Simulation summary

With DFT (PBEsol), we obtain for CsCl-type CdCa a volume of 26.8 Å³/atom.

Calculations on CdAg (Pm3̄m) with DFT (PBE) yield a bulk modulus of 75 GPa.

Calculations on antifluorite dilithium selenide ((111) in-plane biaxial strain of +2%) with DFT-LDA yield a calculated smallest direct gap of 3.097 eV.

With GW (G0W0 from PBE), we obtain for antifluorite diberyllium carbide a calculated band gap of 1.97 eV.